First-principles data

[r2SCAN+rVV10] ZrTiRu₄Sn₂ in P4/mmm, temperature: 300 (remark: without scattering by electrons): largest principal value of the r2SCAN BTE lattice thermal conductivity tensor at room temperature = 19.00 W/mK, isotopically pure average lattice thermal conductivity at room temperature (r2SCAN, BTE) = 22.78 W/mK, aa component of the lattice thermal conductivity tensor at room temperature (BTE with r2SCAN force constants) = 19.00 W/mK, lattice thermal conductivity along the b axis at room temperature (BTE, r2SCAN) = 19.00 W/mK, lattice thermal conductivity along the c axis at room temperature (BTE, r2SCAN) = 17.98 W/mK
[r2SCAN meta-GGA] Ni₁₄BeGe₅ (001) surface in P4/nmm, no spin: surface formation energy = 2.1 J/m^2